Calculated properties

reaction Ni(acac)2* → Ni(acac)* + acac* on Al/Ni-terminated NiAl(110) precovered with 4.9 C2H5 per nm², 1.64 nm² cell, acac: acetylacetonate
functional: harmonic transition-state theory on r2SCAN+rVV10//rev-vdW-DF2
remark: the same calculation in rev-vdW-DF2 missed its lab check on clean surfaces' barriers; the layer rearranges into a higher form than its reference, and a lower one may exist; getting through the layer probably has a higher barrier; DFT didn't follow the whole path; may be too fast, as any rise to the separated fragments isn't counted
log10 of the forward rate constant in s⁻¹ (200 °C): 13.0
log10 of the forward rate constant in s⁻¹ (300 °C): 13.1
log10 of the forward rate constant in s⁻¹ (400 °C): 13.1
log10 of the reaction probability per collision from the gas (300 °C, if the layer doesn't block it): 0.0